Computed values

α-cristobalite SiO2(101) with 4.9 single silanols per nm², etch step (*CH2)2(*O)SiF + HF(g) + H2O(g) → (*CH2)(*O)SiF2 + *CH3 + H2O(g) (HF breaking the Si-C back bond, with H2O as the proton's relay; CH2 in place of two of the site's O neighbours), 1.63 nm² cell | transition-state theory on HSE06-D3(BJ)//r²SCAN+rVV10 (remark: r2SCAN+rVV10 missed its lab check on barriers) | log10 of the rate constant of crossing the barrier in s⁻¹ (from the adsorbed state, 25 °C): -25.5 | log10 of the rate constant of crossing the barrier in s⁻¹ (from the adsorbed state, 250 °C): -9.5 | log10 of the rate constant of crossing the barrier in s⁻¹ (from the adsorbed state, 600 °C): -0.9